First-principles data

formula & symmetry & case & theory & remark & substitution energy E$_{sub}$ [eV] \\
\hline
ScInGa$_2$O$_6$ & P$\bar{3}$m1 & Ge-on-Ga substitution ($\mathrm{Ge_{Ga}}$), on 1 of 6 sublattice sites & LDA & doubtful: it includes the strain energy of another functional's geometry & 1.85 \\
Lu2Zn17 & R-3m & Al substituting for Zn (10-fold site), 1 in 34 & PET-OMAD-S (machine-learned potential) & - & 0.10 \\
Bi$_3$AlO$_6$ & R3 & Pb-on-Bi substitution ($\mathrm{Pb_{Bi}}$) (site 3 of 3), on 1 of 9 sublattice sites & PET-OMat-S (machine-learned potential) & - & 0.57 \\
famatinite-type Cu$_3$AsSe$_4$ & - & Ge-on-As substitution ($\mathrm{Ge_{As}}$), on 1 of 4 sublattice sites & PET-MAD-S 1.6 (machine-learned potential) & - & -0.95 \\
Ge4Si & I-4m2 & P substituting for Si, 1 in 6 & LDA & doubtful: it includes the strain energy of another functional's geometry & 0.63 \\
PbGe & P3m1 & Bi-on-Pb substitution ($\mathrm{Bi_{Pb}}$) (site 1 of 3), on 1 of 12 sublattice sites & GGA-PBE & doubtful: it includes the strain energy of another functional's geometry & 0.28 \\
full-Heusler TiRu$_2$Al & - & Li-on-Ru substitution ($\mathrm{Li_{Ru}}$), on 1 of 16 sublattice sites & r²SCAN & doubtful: it includes the strain energy of another functional's geometry & 1.08 \\
MoAl5 & P6322 & Zn substituting for Al (site 1 of 3), 1 in 30 & MACE-MPA-0 (machine-learned potential) & - & 0.18 \\
Ga3Al5As8 & P3m1 & Sn substituting for Ga (site 2 of 3), 1 in 9 & GGA-PBE & - & 1.30 \\
MgAu$_2$TiGe$_2$ & R3m & Sb-on-Ge substitution ($\mathrm{Sb_{Ge}}$) (10-fold site), on 1 of 8 sublattice sites & MACE-MPA-0+D3(BJ) (machine-learned potential) & - & -0.04 \\
InAlAsBi & R3m & Si-on-As substitution ($\mathrm{Si_{As}}$), on 1 of 7 sublattice sites & GGA-PBE & - & 1.31 \\
ordered In$_{0.5}$Ga$_{0.5}$S & R3m & Sn-on-Ga substitution ($\mathrm{Sn_{Ga}}$), on 1 of 7 sublattice sites & PBE+D3(BJ) & - & 1.40 \\
HfRu$_2$IrO$_8$ & Immm & As-on-O substitution ($\mathrm{As_{O}}$) (next to 1 Hf and 2 Ru), on 1 of 16 sublattice sites & GGA-PBE & doubtful: it includes the strain energy of another functional's geometry & 4.90 \\
Ti3Co3Ge2Si & P3 & Sb substituting for Ge (next to 3 Co and 6 Ti), 1 in 6 & r²SCAN & - & 0.93 \\
ordered AlAs$_{0.8}$Sb$_{0.2}$ & I$\bar{4}$ & Te-on-Sb substitution ($\mathrm{Te_{Sb}}$), on 1 of 4 sublattice sites & GGA-PBE & - & 0.52 \\
ordered K$_{0.25}$Na$_{0.75}$In$_{0.5}$Al$_{0.5}$ & P$\bar{4}$m2 & Sn-on-In substitution ($\mathrm{Sn_{In}}$) (site 2 of 2), on 1 of 8 sublattice sites & PET-OMat-S (machine-learned potential) & - & -0.24 \\